{"compound": "single Br atom inserted into amorphous TiSi", "system": "in one cell, at the highest saddle of the easiest endless path, with nearby atoms Ti 2.43, Si 2.53, Ti 2.64, Si 2.68, Ti 2.79, Ti 2.80, Ti 2.82 Å away", "method": "r²SCAN", "remark": "a learned potential made the glass; no mode is imaginary here, as the unstable one also moves the host", "vibrational frequency ν_min of Br (lowest of 3 modes, fixed host) [1/cm]": 101, "Br local vibrational mode (LVM) frequency (middle of three, fixed host) [1/cm]": 154, "highest of the three Br vibrational frequencies with host atoms fixed [1/cm]": 233}